[r2SCAN+rVV10] orthorhombic KSrP (Pnma): electron m* (∥ a) = 0.23 mₑ, conduction-band effective mass along b = 0.30 mₑ, electron m* (∥ c) = 0.32 mₑ
[r2SCAN+rVV10] tetragonal CdZnSe2 (I-42d): in-plane electron effective mass m*ab = 0.12 mₑ, electron m* (∥ c) = 0.12 mₑ
[r2SCAN+U] monoclinic RbNiPdF6 (C2): conduction-band effective mass at 20° from [101] = 21 mₑ, conduction-band effective mass along b = 22 mₑ
[r2SCAN+rVV10] K2AgNbS4 (Fddd): electron m* (∥ a) = 1.9 mₑ, conduction-band effective mass along b = 3.0 mₑ, electron m* (∥ c) = 3.3 mₑ
[r2SCAN+rVV10] orthorhombic Hg3In4Cl4 (Amm2): electron m* (∥ a) = 0.15 mₑ, conduction-band effective mass along b = 0.38 mₑ, electron m* (∥ c) = 1.1 mₑ
[r2SCAN+rVV10] orthorhombic Rb2HgTiS4 (Fddd): electron m* (∥ c) = 5.0 mₑ, electron m* (∥ a) = 5.3 mₑ, conduction-band effective mass along b = 6.3 mₑ
[DFT (r2SCAN)] LuBi2O4Br (P4/mmm): in-plane electron effective mass m*ab = 0.22 mₑ, electron m* (∥ c) = 0.45 mₑ
[r2SCAN+rVV10] Ba2HgS3 (Pnma): conduction-band effective mass along b = 0.23 mₑ, electron m* (∥ a) = 0.39 mₑ, electron m* (∥ c) = 0.54 mₑ
[DFT (r2SCAN)] SrSnTa2O7 (I-4m2): in-plane electron effective mass m*ab = 0.31 mₑ
[r2SCAN+rVV10] monoclinic Rb2HfCl4F2 (C2/m): conduction-band effective mass along b = 0.91 mₑ, conduction-band effective mass at 20° from [10−1] = 4.5 mₑ, conduction-band effective mass at 18° from [101] = 28 mₑ
[DFT (r2SCAN)] La3GdHf4O14 (R-3m): in-plane electron effective mass m*ab = 16 mₑ, electron m* (∥ c) = 8.9 mₑ
[r2SCAN+U] rhombohedral BaUCl6 (R-3): in-plane electron effective mass m*ab = 34 mₑ, electron m* (∥ c) = 44 mₑ
[r2SCAN+rVV10] CsLi2Sb (Pmmn): conduction-band effective mass along b = 0.25 mₑ, electron m* (∥ c) = 0.29 mₑ, electron m* (∥ a) = 0.45 mₑ
[DFT (r2SCAN)] trigonal UB12H12 (P31c): in-plane electron effective mass m*ab = 3.1 mₑ
[r2SCAN+rVV10] monoclinic PuBr2Cl6 (C2/c): electron effective mass at 4° from the c axis = 16 mₑ
[DFT (r2SCAN)] trigonal RbK2YV2O8 (P-3m1): in-plane electron effective mass m*ab = 1.4 mₑ, electron m* (∥ c) = 3.5 mₑ
[r2SCAN+rVV10] tetragonal RbLiZnPo2 (I-4m2): in-plane electron effective mass m*ab = 0.13 mₑ, electron m* (∥ c) = 0.11 mₑ
[DFT (r2SCAN)] dioptase (CuSiO3·H2O): in-plane electron effective mass m*ab = 39 mₑ, electron m* (∥ c) = 45 mₑ
[r2SCAN+rVV10] tetragonal In2AlSb3 (I-4m2): in-plane electron effective mass m*ab = 0.050 mₑ, electron m* (∥ c) = 0.066 mₑ
[r2SCAN+U] monoclinic RaCrF6 (C2/m): electron effective mass at 3° from the c axis = 10 mₑ, conduction-band effective mass 3° off the bc-plane normal = 42 mₑ
[DFT (r2SCAN)] monoclinic EuGdAl3O7 (P21): electron effective mass at 14° from the c axis = 0.79 mₑ, effective electron mass m*e (⊥ to that direction) = 0.77 mₑ
[r2SCAN+rVV10] KAgHfCl6 (P-31c): in-plane electron effective mass m*ab = 3.5 mₑ
[DFT (r2SCAN)] InGaF6 (R-3): in-plane electron effective mass m*ab = 0.54 mₑ, electron m* (∥ c) = 0.48 mₑ
[r2SCAN+U+rVV10] Tutton salt (NH4)2Fe(SO4)2·6H2O: me* along [101] = 1.7 mₑ, conduction-band effective mass along b = 1.7 mₑ, conduction-band effective mass at 21° from [10−1] = 1.8 mₑ